First-principles data

[hybrid DFT (HSE06)] InS (Pnnm): theoretical band gap = 2.20 eV; vs experimental value: band gap 2.07 eV (β, orthorhombic, indirect)
[G0W0 with spin-orbit coupling] CaY2S4 (Pnma): theoretical band gap = 3.07 eV
[r2SCAN+rVV10] Sb3Te2S8 (C2/m): theoretical band gap = 0.00 eV
[r2SCAN+U] SrZnV(PO4)2 (P-1): theoretical band gap = 2.31 eV
[hybrid DFT (HSE06)] Ni3(PO4)(P2O7) (P21/c): theoretical band gap = 1.05 eV
[HSEsol] ZnAlPSe (R3m), no spin: theoretical band gap = 2.45 eV
[hybrid DFT (HSE06)] InSbTe3 (P2_1/m): theoretical band gap = 0.00 eV
[HSE06+D3] Bi4SnS7 (P-3m1): theoretical band gap = 0.95 eV